| Formula | Functional | Remark | Migration energy of the P–vacancy pair on Ru sites [eV] | Migration barrier of the P interstitial or interstitialcy [eV] |
|---|---|---|---|---|
| P diffusion in bulk hcp Ru | RPBE | the same calculation in r2SCAN missed its lab check | 1.18 | 0.95 |